{"formula": "Ge1 Na4 P4 Sn3(11-20)", "sg": "R3m, #160", "xc": "r2SCAN+rVV10", "γ_surf [J m-2]": 0.8}